Relaxed structures from a DFT study of these cases:
- a 2-atom Pd cluster on Pt(111)
- a single Pd adatom on Pt(111)
- a 3-atom Pd cluster on Pt(111)
- a 4-atom Pd cluster on Pt(111)
- a 5-atom Pd cluster on Pt(111)
- a 6-atom Pd cluster on Pt(111)

They can include metastable forms and reference structures, such as a clean host or a free molecule. Learned potentials proposed many of the starting structures, and made any amorphous part.

A slab (PdPt64), relaxed in r2SCAN+rVV10 with the first 32 atoms held:
65
Lattice="11.1036 0 0 5.5518 9.616 0 0 0 25.3" pbc="T T F"
Pt 1.388 0.801 2
Pt 4.164 0.801 2
Pt 6.94 0.801 2
Pt 9.716 0.801 2
Pt 2.776 3.205 2
Pt 5.552 3.205 2
Pt 8.328 3.205 2
Pt 11.104 3.205 2
Pt 4.164 5.609 2
Pt 6.94 5.609 2
Pt 9.716 5.609 2
Pt 12.492 5.609 2
Pt 5.552 8.013 2
Pt 8.328 8.013 2
Pt 11.104 8.013 2
Pt 13.879 8.013 2
Pt 2.776 1.603 4.266
Pt 5.552 1.603 4.266
Pt 8.328 1.603 4.266
Pt 11.104 1.603 4.266
Pt 4.164 4.007 4.266
Pt 6.94 4.007 4.266
Pt 9.716 4.007 4.266
Pt 12.492 4.007 4.266
Pt 5.552 6.411 4.266
Pt 8.328 6.411 4.266
Pt 11.104 6.411 4.266
Pt 13.879 6.411 4.266
Pt 6.94 8.815 4.266
Pt 9.716 8.815 4.266
Pt 12.492 8.815 4.266
Pt 15.267 8.815 4.266
Pt 0.015 0.009 6.524
Pt 2.78 0.005 6.52
Pt 5.546 0.009 6.525
Pt 1.394 2.405 6.52
Pt 4.165 2.405 6.52
Pt 6.944 2.405 6.512
Pt 9.72 2.405 6.511
Pt 2.78 4.799 6.525
Pt 5.554 4.812 6.512
Pt 8.331 4.811 6.507
Pt 11.109 4.811 6.511
Pt 6.942 7.216 6.511
Pt 9.721 7.216 6.511
Pt 12.498 7.216 6.504
Pt 15.268 7.217 6.503
Pt 13.884 9.615 6.504
Pt 1.313 0.759 8.79
Pt 4.25 0.758 8.788
Pt 6.976 0.803 8.799
Pt 9.69 0.804 8.799
Pt 5.558 3.21 8.791
Pt 8.333 3.218 8.796
Pt 11.108 3.21 8.792
Pt 2.781 3.303 8.788
Pt 4.183 5.641 8.799
Pt 6.952 5.609 8.796
Pt 9.713 5.609 8.795
Pt 12.483 5.641 8.798
Pt 5.54 7.991 8.799
Pt 8.333 8.017 8.792
Pt 11.126 7.991 8.798
Pt 13.885 8.018 8.806
Pd 2.782 1.607 10.723

A slab (PdPt64), relaxed in RPBE with the first 32 atoms held:
65
Lattice="11.2939 0 0 5.6469 9.7808 0 0 0 25.7336" pbc="T T F"
Pt 1.412 0.815 2.034
Pt 4.235 0.815 2.034
Pt 7.059 0.815 2.034
Pt 9.883 0.815 2.034
Pt 2.824 3.26 2.034
Pt 5.647 3.26 2.034
Pt 8.471 3.26 2.034
Pt 11.294 3.26 2.034
Pt 4.235 5.705 2.034
Pt 7.059 5.705 2.034
Pt 9.883 5.705 2.034
Pt 12.706 5.705 2.034
Pt 5.647 8.15 2.034
Pt 8.471 8.15 2.034
Pt 11.294 8.15 2.034
Pt 14.117 8.15 2.034
Pt 2.824 1.631 4.339
Pt 5.647 1.631 4.339
Pt 8.471 1.631 4.339
Pt 11.294 1.631 4.339
Pt 4.235 4.076 4.339
Pt 7.059 4.076 4.339
Pt 9.883 4.076 4.339
Pt 12.706 4.076 4.339
Pt 5.647 6.521 4.339
Pt 8.471 6.521 4.339
Pt 11.294 6.521 4.339
Pt 14.117 6.521 4.339
Pt 7.059 8.966 4.339
Pt 9.883 8.966 4.339
Pt 12.706 8.966 4.339
Pt 15.529 8.966 4.339
Pt 0.014 0.009 6.631
Pt 2.823 0.005 6.627
Pt 5.632 0.009 6.632
Pt 1.415 2.444 6.627
Pt 4.231 2.444 6.627
Pt 7.058 2.444 6.615
Pt 9.883 2.444 6.615
Pt 2.823 4.874 6.632
Pt 5.645 4.891 6.615
Pt 8.47 4.891 6.611
Pt 11.296 4.891 6.615
Pt 7.057 7.337 6.615
Pt 9.883 7.338 6.615
Pt 12.708 7.338 6.608
Pt 15.526 7.338 6.608
Pt 14.117 9.778 6.608
Pt 1.336 0.772 8.94
Pt 4.311 0.773 8.942
Pt 7.089 0.814 8.935
Pt 9.852 0.814 8.934
Pt 2.824 3.349 8.942
Pt 5.651 3.264 8.927
Pt 8.471 3.27 8.934
Pt 11.291 3.263 8.927
Pt 4.249 5.733 8.935
Pt 7.067 5.702 8.934
Pt 9.876 5.703 8.934
Pt 12.693 5.733 8.935
Pt 5.631 8.127 8.934
Pt 8.471 8.147 8.927
Pt 11.311 8.127 8.935
Pt 14.118 8.152 8.941
Pd 2.822 1.63 10.934

A slab (PdPt64), relaxed in PBEsol with the first 32 atoms held:
65
Lattice="11.0829 0 0 5.5415 9.5981 0 0 0 25.2529" pbc="T T F"
Pt 1.386 0.799 1.996
Pt 4.156 0.799 1.996
Pt 6.927 0.799 1.996
Pt 9.698 0.799 1.996
Pt 2.771 3.199 1.996
Pt 5.542 3.199 1.996
Pt 8.312 3.199 1.996
Pt 11.083 3.199 1.996
Pt 4.156 5.599 1.996
Pt 6.927 5.599 1.996
Pt 9.698 5.599 1.996
Pt 12.469 5.599 1.996
Pt 5.542 7.998 1.996
Pt 8.312 7.998 1.996
Pt 11.083 7.998 1.996
Pt 13.853 7.998 1.996
Pt 2.771 1.6 4.258
Pt 5.542 1.6 4.258
Pt 8.312 1.6 4.258
Pt 11.083 1.6 4.258
Pt 4.156 4 4.258
Pt 6.927 4 4.258
Pt 9.698 4 4.258
Pt 12.469 4 4.258
Pt 5.542 6.399 4.258
Pt 8.312 6.399 4.258
Pt 11.083 6.399 4.258
Pt 13.853 6.399 4.258
Pt 6.927 8.799 4.258
Pt 9.698 8.799 4.258
Pt 12.469 8.799 4.258
Pt 15.239 8.799 4.258
Pt 0.009 0.006 6.505
Pt 2.771 0.004 6.505
Pt 5.533 0.006 6.506
Pt 1.389 2.399 6.505
Pt 4.154 2.399 6.505
Pt 6.927 2.4 6.495
Pt 9.698 2.4 6.495
Pt 2.771 4.79 6.506
Pt 5.541 4.8 6.495
Pt 8.313 4.8 6.491
Pt 11.084 4.8 6.495
Pt 6.927 7.2 6.495
Pt 9.698 7.2 6.495
Pt 12.471 7.201 6.488
Pt 15.237 7.201 6.488
Pt 13.854 9.596 6.488
Pt 1.312 0.758 8.765
Pt 4.231 0.759 8.766
Pt 6.955 0.8 8.766
Pt 9.671 0.8 8.766
Pt 5.545 3.203 8.764
Pt 8.314 3.209 8.766
Pt 11.082 3.202 8.764
Pt 2.772 3.286 8.766
Pt 4.17 5.625 8.766
Pt 6.935 5.597 8.766
Pt 9.693 5.597 8.766
Pt 12.458 5.625 8.766
Pt 5.528 7.977 8.766
Pt 8.314 7.997 8.764
Pt 11.099 7.977 8.766
Pt 13.855 8 8.772
Pd 2.771 1.6 10.7

A slab (Pd2Pt64), relaxed in r2SCAN+rVV10 with the first 32 atoms held:
66
Lattice="11.1036 0 0 5.5518 9.616 0 0 0 25.3" pbc="T T F"
Pt 1.388 0.801 2
Pt 4.164 0.801 2
Pt 6.94 0.801 2
Pt 9.716 0.801 2
Pt 2.776 3.205 2
Pt 5.552 3.205 2
Pt 8.328 3.205 2
Pt 11.104 3.205 2
Pt 4.164 5.609 2
Pt 6.94 5.609 2
Pt 9.716 5.609 2
Pt 12.492 5.609 2
Pt 5.552 8.013 2
Pt 8.328 8.013 2
Pt 11.104 8.013 2
Pt 13.879 8.013 2
Pt 2.776 1.603 4.266
Pt 5.552 1.603 4.266
Pt 8.328 1.603 4.266
Pt 11.104 1.603 4.266
Pt 4.164 4.007 4.266
Pt 6.94 4.007 4.266
Pt 9.716 4.007 4.266
Pt 12.492 4.007 4.266
Pt 5.552 6.411 4.266
Pt 8.328 6.411 4.266
Pt 11.104 6.411 4.266
Pt 13.879 6.411 4.266
Pt 6.94 8.815 4.266
Pt 9.716 8.815 4.266
Pt 12.492 8.815 4.266
Pt 15.267 8.815 4.266
Pt 0.008 0.008 6.52
Pt 2.776 0.008 6.515
Pt 5.552 0.001 6.499
Pt 8.34 0.009 6.524
Pt 4.172 2.402 6.504
Pt 6.954 2.411 6.524
Pt 9.723 2.409 6.523
Pt 12.492 2.412 6.526
Pt 2.786 4.814 6.512
Pt 5.561 4.811 6.51
Pt 8.338 4.812 6.52
Pt 11.111 4.806 6.526
Pt 4.171 7.219 6.51
Pt 6.947 7.217 6.515
Pt 9.723 7.209 6.515
Pt 12.493 7.221 6.504
Pt 1.476 0.754 8.798
Pt 4.193 0.805 8.812
Pt 6.897 0.777 8.802
Pt 9.637 0.756 8.783
Pt 2.823 3.214 8.796
Pt 5.527 3.217 8.806
Pt 8.248 3.161 8.783
Pt 11.194 3.258 8.756
Pt 4.186 5.623 8.804
Pt 6.944 5.612 8.802
Pt 12.522 5.647 8.796
Pt 9.718 5.71 8.798
Pt 5.555 8.017 8.802
Pt 8.339 8.021 8.806
Pt 11.12 8.038 8.812
Pt 13.877 7.988 8.806
Pd 11.053 1.596 10.757
Pd 9.684 3.967 10.757

A slab (Pd2Pt64), relaxed in RPBE with the first 32 atoms held:
66
Lattice="11.2939 0 0 5.6469 9.7808 0 0 0 25.7336" pbc="T T F"
Pt 1.412 0.815 2.034
Pt 4.235 0.815 2.034
Pt 7.059 0.815 2.034
Pt 9.883 0.815 2.034
Pt 2.824 3.26 2.034
Pt 5.647 3.26 2.034
Pt 8.471 3.26 2.034
Pt 11.294 3.26 2.034
Pt 4.235 5.705 2.034
Pt 7.059 5.705 2.034
Pt 9.883 5.705 2.034
Pt 12.706 5.705 2.034
Pt 5.647 8.15 2.034
Pt 8.471 8.15 2.034
Pt 11.294 8.15 2.034
Pt 14.117 8.15 2.034
Pt 2.824 1.631 4.339
Pt 5.647 1.631 4.339
Pt 8.471 1.631 4.339
Pt 11.294 1.631 4.339
Pt 4.235 4.076 4.339
Pt 7.059 4.076 4.339
Pt 9.883 4.076 4.339
Pt 12.706 4.076 4.339
Pt 5.647 6.521 4.339
Pt 8.471 6.521 4.339
Pt 11.294 6.521 4.339
Pt 14.117 6.521 4.339
Pt 7.059 8.966 4.339
Pt 9.883 8.966 4.339
Pt 12.706 8.966 4.339
Pt 15.529 8.966 4.339
Pt 0.005 0.009 6.626
Pt 2.817 0.009 6.622
Pt 5.644 -0.001 6.603
Pt 8.483 0.011 6.63
Pt 4.239 2.442 6.606
Pt 9.888 2.449 6.633
Pt 7.074 2.452 6.63
Pt 12.697 2.452 6.639
Pt 2.828 4.894 6.614
Pt 5.654 4.892 6.613
Pt 8.48 4.891 6.626
Pt 11.295 4.88 6.638
Pt 4.239 7.342 6.612
Pt 7.064 7.339 6.618
Pt 9.886 7.327 6.622
Pt 12.704 7.341 6.607
Pt 4.261 0.816 8.945
Pt 7.015 0.791 8.936
Pt 9.805 0.768 8.933
Pt 8.39 3.218 8.933
Pt 2.87 3.269 8.93
Pt 5.622 3.27 8.939
Pt 11.38 3.311 8.925
Pt 4.255 5.718 8.938
Pt 7.06 5.708 8.937
Pt 12.736 5.743 8.93
Pt 14.113 8.125 8.939
Pt 5.649 8.152 8.936
Pt 8.481 8.157 8.939
Pt 11.307 8.173 8.945
Pt 1.492 0.771 8.951
Pt 9.884 5.798 8.951
Pd 11.232 1.608 10.969
Pd 9.831 4.034 10.969

A slab (Pd2Pt64), relaxed in PBEsol with the first 32 atoms held:
66
Lattice="11.0829 0 0 5.5415 9.5981 0 0 0 25.2529" pbc="T T F"
Pt 1.386 0.799 1.996
Pt 4.156 0.799 1.996
Pt 6.927 0.799 1.996
Pt 9.698 0.799 1.996
Pt 2.771 3.199 1.996
Pt 5.542 3.199 1.996
Pt 8.312 3.199 1.996
Pt 11.083 3.199 1.996
Pt 4.156 5.599 1.996
Pt 6.927 5.599 1.996
Pt 9.698 5.599 1.996
Pt 12.469 5.599 1.996
Pt 5.542 7.998 1.996
Pt 8.312 7.998 1.996
Pt 11.083 7.998 1.996
Pt 13.853 7.998 1.996
Pt 2.771 1.6 4.258
Pt 5.542 1.6 4.258
Pt 8.312 1.6 4.258
Pt 11.083 1.6 4.258
Pt 4.156 4 4.258
Pt 6.927 4 4.258
Pt 9.698 4 4.258
Pt 12.469 4 4.258
Pt 5.542 6.399 4.258
Pt 8.312 6.399 4.258
Pt 11.083 6.399 4.258
Pt 13.853 6.399 4.258
Pt 6.927 8.799 4.258
Pt 9.698 8.799 4.258
Pt 12.469 8.799 4.258
Pt 15.239 8.799 4.258
Pt 0.005 0.006 6.506
Pt 2.768 0.005 6.499
Pt 8.321 0.006 6.505
Pt 4.16 2.397 6.487
Pt 6.936 2.405 6.505
Pt 9.702 2.403 6.509
Pt 12.467 2.404 6.51
Pt 2.777 4.803 6.495
Pt 5.548 4.801 6.493
Pt 8.32 4.801 6.506
Pt 11.085 4.796 6.51
Pt 4.16 7.204 6.493
Pt 6.93 7.201 6.499
Pt 9.7 7.194 6.499
Pt 12.467 7.204 6.488
Pt 11.08 9.597 6.484
Pt 11.168 3.249 8.736
Pt 1.461 0.758 8.78
Pt 4.179 0.801 8.777
Pt 6.887 0.777 8.767
Pt 9.623 0.754 8.761
Pt 2.814 3.207 8.766
Pt 5.518 3.208 8.771
Pt 8.235 3.159 8.761
Pt 4.174 5.61 8.771
Pt 6.928 5.601 8.773
Pt 12.496 5.633 8.766
Pt 9.699 5.686 8.78
Pt 5.543 8 8.773
Pt 8.32 8.004 8.772
Pt 11.095 8.018 8.777
Pt 13.849 7.975 8.771
Pd 11.02 1.602 10.736
Pd 9.667 3.944 10.736

A slab (Pd3Pt64), relaxed in r2SCAN+rVV10 with the first 32 atoms held:
67
Lattice="11.1036 0 0 5.5518 9.616 0 0 0 25.3" pbc="T T F"
Pt 1.388 0.801 2
Pt 4.164 0.801 2
Pt 6.94 0.801 2
Pt 9.716 0.801 2
Pt 2.776 3.205 2
Pt 5.552 3.205 2
Pt 8.328 3.205 2
Pt 11.104 3.205 2
Pt 4.164 5.609 2
Pt 6.94 5.609 2
Pt 9.716 5.609 2
Pt 12.492 5.609 2
Pt 5.552 8.013 2
Pt 8.328 8.013 2
Pt 11.104 8.013 2
Pt 13.879 8.013 2
Pt 2.776 1.603 4.266
Pt 5.552 1.603 4.266
Pt 8.328 1.603 4.266
Pt 11.104 1.603 4.266
Pt 4.164 4.007 4.266
Pt 6.94 4.007 4.266
Pt 9.716 4.007 4.266
Pt 12.492 4.007 4.266
Pt 5.552 6.411 4.266
Pt 8.328 6.411 4.266
Pt 11.104 6.411 4.266
Pt 13.879 6.411 4.266
Pt 6.94 8.815 4.266
Pt 9.716 8.815 4.266
Pt 12.492 8.815 4.266
Pt 15.267 8.815 4.266
Pt 0.004 0.001 6.528
Pt 2.775 0 6.526
Pt 5.546 0.001 6.528
Pt 1.389 2.399 6.528
Pt 4.162 2.4 6.528
Pt 6.939 2.404 6.513
Pt 9.715 2.404 6.512
Pt 2.775 4.808 6.508
Pt 5.545 4.812 6.508
Pt 8.327 4.809 6.512
Pt 11.108 4.811 6.508
Pt 6.942 7.216 6.528
Pt 9.711 7.216 6.528
Pt 12.491 7.212 6.508
Pt 15.266 7.212 6.507
Pt 13.879 9.609 6.508
Pt 1.301 0.847 8.759
Pt 4.244 0.848 8.757
Pt 6.972 0.806 8.811
Pt 9.675 0.806 8.81
Pt 5.571 3.232 8.81
Pt 8.322 3.203 8.812
Pt 11.074 3.231 8.81
Pt 2.772 3.317 8.799
Pt 4.157 5.61 8.82
Pt 6.923 5.573 8.81
Pt 9.722 5.572 8.81
Pt 12.49 5.609 8.82
Pt 8.323 7.916 8.758
Pt 5.452 7.957 8.798
Pt 11.197 7.955 8.799
Pt 13.876 8.008 8.82
Pd 2.769 1.594 10.784
Pd 6.939 8.814 10.786
Pd 9.704 8.815 10.784

A slab (Pd3Pt64), relaxed in RPBE with the first 32 atoms held:
67
Lattice="11.2939 0 0 5.6469 9.7808 0 0 0 25.7336" pbc="T T F"
Pt 1.412 0.815 2.034
Pt 4.235 0.815 2.034
Pt 7.059 0.815 2.034
Pt 9.883 0.815 2.034
Pt 2.824 3.26 2.034
Pt 5.647 3.26 2.034
Pt 8.471 3.26 2.034
Pt 11.294 3.26 2.034
Pt 4.235 5.705 2.034
Pt 7.059 5.705 2.034
Pt 9.883 5.705 2.034
Pt 12.706 5.705 2.034
Pt 5.647 8.15 2.034
Pt 8.471 8.15 2.034
Pt 11.294 8.15 2.034
Pt 14.117 8.15 2.034
Pt 2.824 1.631 4.339
Pt 5.647 1.631 4.339
Pt 8.471 1.631 4.339
Pt 11.294 1.631 4.339
Pt 4.235 4.076 4.339
Pt 7.059 4.076 4.339
Pt 9.883 4.076 4.339
Pt 12.706 4.076 4.339
Pt 5.647 6.521 4.339
Pt 8.471 6.521 4.339
Pt 11.294 6.521 4.339
Pt 14.117 6.521 4.339
Pt 7.059 8.966 4.339
Pt 9.883 8.966 4.339
Pt 12.706 8.966 4.339
Pt 15.529 8.966 4.339
Pt 0.009 0.003 6.637
Pt 2.824 0.001 6.638
Pt 5.638 0.003 6.637
Pt 1.415 2.437 6.637
Pt 4.233 2.437 6.637
Pt 7.058 2.446 6.615
Pt 9.883 2.446 6.615
Pt 2.824 4.886 6.615
Pt 5.642 4.894 6.609
Pt 8.471 4.892 6.615
Pt 11.3 4.894 6.609
Pt 4.239 7.339 6.615
Pt 7.065 7.343 6.637
Pt 9.876 7.343 6.637
Pt 12.702 7.339 6.615
Pt 14.118 9.775 6.609
Pt 7.097 0.823 8.943
Pt 9.845 0.823 8.943
Pt 1.327 0.865 8.917
Pt 4.32 0.865 8.917
Pt 5.672 3.291 8.943
Pt 8.471 3.261 8.948
Pt 11.27 3.291 8.943
Pt 7.046 5.67 8.943
Pt 9.896 5.67 8.943
Pt 8.471 8.054 8.917
Pt 2.824 3.366 8.951
Pt 4.231 5.709 8.953
Pt 12.711 5.709 8.953
Pt 5.556 8.099 8.951
Pt 11.385 8.099 8.951
Pt 14.118 8.146 8.953
Pd 2.825 1.622 10.995
Pd 7.067 8.971 10.994
Pd 9.875 8.971 10.994

A slab (Pd3Pt64), relaxed in PBEsol with the first 32 atoms held:
67
Lattice="11.0829 0 0 5.5415 9.5981 0 0 0 25.2529" pbc="T T F"
Pt 1.386 0.799 1.996
Pt 4.156 0.799 1.996
Pt 6.927 0.799 1.996
Pt 9.698 0.799 1.996
Pt 2.771 3.199 1.996
Pt 5.542 3.199 1.996
Pt 8.312 3.199 1.996
Pt 11.083 3.199 1.996
Pt 4.156 5.599 1.996
Pt 6.927 5.599 1.996
Pt 9.698 5.599 1.996
Pt 12.469 5.599 1.996
Pt 5.542 7.998 1.996
Pt 8.312 7.998 1.996
Pt 11.083 7.998 1.996
Pt 13.853 7.998 1.996
Pt 2.771 1.6 4.258
Pt 5.542 1.6 4.258
Pt 8.312 1.6 4.258
Pt 11.083 1.6 4.258
Pt 4.156 4 4.258
Pt 6.927 4 4.258
Pt 9.698 4 4.258
Pt 12.469 4 4.258
Pt 5.542 6.399 4.258
Pt 8.312 6.399 4.258
Pt 11.083 6.399 4.258
Pt 13.853 6.399 4.258
Pt 6.927 8.799 4.258
Pt 9.698 8.799 4.258
Pt 12.469 8.799 4.258
Pt 15.239 8.799 4.258
Pt 0.004 0.001 6.511
Pt 2.77 0 6.511
Pt 5.537 0.001 6.511
Pt 1.387 2.396 6.511
Pt 4.154 2.396 6.511
Pt 6.926 2.4 6.495
Pt 9.697 2.4 6.495
Pt 2.77 4.799 6.493
Pt 5.537 4.802 6.49
Pt 8.312 4.8 6.495
Pt 11.087 4.802 6.49
Pt 4.156 7.199 6.493
Pt 6.929 7.202 6.511
Pt 9.695 7.202 6.511
Pt 12.467 7.199 6.493
Pt 13.853 9.594 6.49
Pt 1.304 0.846 8.736
Pt 4.237 0.847 8.736
Pt 8.311 7.905 8.736
Pt 6.961 0.806 8.775
Pt 9.662 0.806 8.776
Pt 5.564 3.227 8.775
Pt 8.312 3.2 8.777
Pt 11.06 3.227 8.776
Pt 2.77 3.297 8.781
Pt 4.152 5.601 8.78
Pt 6.914 5.566 8.776
Pt 9.709 5.566 8.776
Pt 12.471 5.601 8.78
Pt 5.456 7.95 8.781
Pt 11.167 7.95 8.781
Pt 13.853 7.995 8.78
Pd 2.77 1.577 10.763
Pd 6.946 8.81 10.764
Pd 9.677 8.81 10.763

A slab (Pd4Pt64), relaxed in r2SCAN+rVV10 with the first 32 atoms held:
68
Lattice="11.1036 0 0 5.5518 9.616 0 0 0 25.3" pbc="T T F"
Pt 1.388 0.801 2
Pt 4.164 0.801 2
Pt 6.94 0.801 2
Pt 9.716 0.801 2
Pt 2.776 3.205 2
Pt 5.552 3.205 2
Pt 8.328 3.205 2
Pt 11.104 3.205 2
Pt 4.164 5.609 2
Pt 6.94 5.609 2
Pt 9.716 5.609 2
Pt 12.492 5.609 2
Pt 5.552 8.013 2
Pt 8.328 8.013 2
Pt 11.104 8.013 2
Pt 13.879 8.013 2
Pt 2.776 1.603 4.266
Pt 5.552 1.603 4.266
Pt 8.328 1.603 4.266
Pt 11.104 1.603 4.266
Pt 4.164 4.007 4.266
Pt 6.94 4.007 4.266
Pt 9.716 4.007 4.266
Pt 12.492 4.007 4.266
Pt 5.552 6.411 4.266
Pt 8.328 6.411 4.266
Pt 11.104 6.411 4.266
Pt 13.879 6.411 4.266
Pt 6.94 8.815 4.266
Pt 9.716 8.815 4.266
Pt 12.492 8.815 4.266
Pt 15.267 8.815 4.266
Pt 2.782 0.003 6.516
Pt 1.397 2.399 6.515
Pt 4.166 2.405 6.507
Pt 6.936 2.405 6.502
Pt 9.719 2.401 6.51
Pt 5.547 4.803 6.507
Pt 8.336 4.805 6.521
Pt 11.111 4.809 6.512
Pt 13.872 4.813 6.505
Pt 4.167 7.208 6.518
Pt 6.938 7.205 6.515
Pt 9.72 7.212 6.521
Pt 12.493 7.208 6.517
Pt 5.557 9.613 6.515
Pt 11.112 9.608 6.524
Pt 13.884 9.615 6.512
Pt 8.324 8.02 8.685
Pt 6.985 0.841 8.812
Pt 9.742 0.802 8.81
Pt 1.392 0.898 8.802
Pt 4.188 0.912 8.796
Pt 2.805 3.234 8.815
Pt 5.57 3.203 8.821
Pt 8.327 3.164 8.811
Pt 11.118 3.208 8.801
Pt 6.854 5.548 8.793
Pt 9.707 5.508 8.756
Pt 4.161 5.588 8.819
Pt 12.578 5.574 8.813
Pt 5.471 7.981 8.8
Pt 13.891 8.026 8.81
Pt 11.198 8.086 8.766
Pd 8.274 6.446 10.815
Pd 11.046 6.443 10.778
Pd 6.929 8.822 10.798
Pd 9.652 8.843 10.823

A slab (Pd4Pt64, net moment 4.4 μB), relaxed in r2SCAN+rVV10 with the first 32 atoms held:
68
Lattice="11.1036 0 0 5.5518 9.616 0 0 0 25.3" pbc="T T F"
Pt 1.388 0.801 2
Pt 4.164 0.801 2
Pt 6.94 0.801 2
Pt 9.716 0.801 2
Pt 2.776 3.205 2
Pt 5.552 3.205 2
Pt 8.328 3.205 2
Pt 11.104 3.205 2
Pt 4.164 5.609 2
Pt 6.94 5.609 2
Pt 9.716 5.609 2
Pt 12.492 5.609 2
Pt 5.552 8.013 2
Pt 8.328 8.013 2
Pt 11.104 8.013 2
Pt 13.879 8.013 2
Pt 2.776 1.603 4.266
Pt 5.552 1.603 4.266
Pt 8.328 1.603 4.266
Pt 11.104 1.603 4.266
Pt 4.164 4.007 4.266
Pt 6.94 4.007 4.266
Pt 9.716 4.007 4.266
Pt 12.492 4.007 4.266
Pt 5.552 6.411 4.266
Pt 8.328 6.411 4.266
Pt 11.104 6.411 4.266
Pt 13.879 6.411 4.266
Pt 6.94 8.815 4.266
Pt 9.716 8.815 4.266
Pt 12.492 8.815 4.266
Pt 15.267 8.815 4.266
Pt 2.775 0.001 6.526
Pt 5.551 0 6.506
Pt 8.327 0 6.506
Pt 11.103 0.001 6.526
Pt 1.387 2.404 6.519
Pt 4.162 2.404 6.526
Pt 6.939 2.398 6.509
Pt 9.716 2.404 6.526
Pt 5.551 4.808 6.512
Pt 8.326 4.808 6.513
Pt 11.104 4.808 6.526
Pt 13.877 4.808 6.526
Pt 6.939 7.212 6.513
Pt 9.72 7.215 6.509
Pt 12.491 7.213 6.506
Pt 15.261 7.215 6.509
Pt 1.386 0.713 8.753
Pt 4.24 0.756 8.813
Pt 6.938 0.796 8.811
Pt 9.636 0.756 8.814
Pt 2.851 3.249 8.754
Pt 5.585 3.213 8.809
Pt 8.291 3.213 8.81
Pt 11.025 3.249 8.753
Pt 4.186 5.636 8.809
Pt 6.938 5.609 8.813
Pt 9.69 5.636 8.81
Pt 12.49 5.699 8.813
Pt 5.539 7.979 8.81
Pt 8.337 7.979 8.81
Pt 11.105 8.015 8.812
Pt 13.873 8.015 8.811
Pd 2.789 1.593 10.815
Pd 11.088 1.594 10.815
Pd 12.489 4.024 10.815
Pd 1.388 2.405 12.811

A slab (Pd4Pt64, net moment 6.7 μB), relaxed in r2SCAN+rVV10 with the first 32 atoms held:
68
Lattice="11.1036 0 0 5.5518 9.616 0 0 0 25.3" pbc="T T F"
Pt 1.388 0.801 2
Pt 4.164 0.801 2
Pt 6.94 0.801 2
Pt 9.716 0.801 2
Pt 2.776 3.205 2
Pt 5.552 3.205 2
Pt 8.328 3.205 2
Pt 11.104 3.205 2
Pt 4.164 5.609 2
Pt 6.94 5.609 2
Pt 9.716 5.609 2
Pt 12.492 5.609 2
Pt 5.552 8.013 2
Pt 8.328 8.013 2
Pt 11.104 8.013 2
Pt 13.879 8.013 2
Pt 2.776 1.603 4.266
Pt 5.552 1.603 4.266
Pt 8.328 1.603 4.266
Pt 11.104 1.603 4.266
Pt 4.164 4.007 4.266
Pt 6.94 4.007 4.266
Pt 9.716 4.007 4.266
Pt 12.492 4.007 4.266
Pt 5.552 6.411 4.266
Pt 8.328 6.411 4.266
Pt 11.104 6.411 4.266
Pt 13.879 6.411 4.266
Pt 6.94 8.815 4.266
Pt 9.716 8.815 4.266
Pt 12.492 8.815 4.266
Pt 15.267 8.815 4.266
Pt 0 0 6.514
Pt 2.775 0.001 6.514
Pt 1.387 2.402 6.522
Pt 4.162 2.407 6.514
Pt 6.939 2.405 6.493
Pt 9.718 2.407 6.514
Pt 2.778 4.807 6.519
Pt 5.548 4.809 6.514
Pt 8.331 4.809 6.514
Pt 11.101 4.807 6.519
Pt 4.165 7.213 6.521
Pt 6.939 7.213 6.514
Pt 9.713 7.214 6.522
Pt 12.491 7.216 6.519
Pt 11.104 9.614 6.514
Pt 13.878 9.613 6.514
Pt 12.49 5.609 8.688
Pt 1.387 0.791 8.814
Pt 4.16 0.8 8.809
Pt 6.939 0.837 8.807
Pt 9.718 0.8 8.809
Pt 2.844 3.144 8.806
Pt 11.034 3.144 8.807
Pt 5.581 3.189 8.807
Pt 8.296 3.188 8.807
Pt 4.251 5.582 8.807
Pt 6.939 5.614 8.809
Pt 9.627 5.581 8.807
Pt 5.56 8.019 8.815
Pt 8.318 8.019 8.814
Pt 11.084 8.104 8.806
Pt 13.898 8.104 8.807
Pd 12.492 4 10.802
Pd 11.096 6.416 10.802
Pd 13.884 6.414 10.802
Pd 12.49 5.609 12.814
